First-principles data

Calculations on the reaction Si2H6(g) → SiH3* + SiH3* (dissociative adsorption; SiH3 goes to the Si atom and SiH3 to the Ge atom) at the two atoms of one dimer (bare Si and bare Ge) on otherwise H-terminated Si₀.₅Ge₀.₅(001)-(2×1), coherently strained to Si (−2.0% strain) (2.36 nm² cell) with rev-vdW-DF2//r2SCAN+rVV10 (remark: not checked against measurements; one random arrangement of the alloy) yield an adsorption energy before reaction (negative if bound) of -0.51 eV and a reaction energy (from the separated reactants to the product) of -2.05 eV.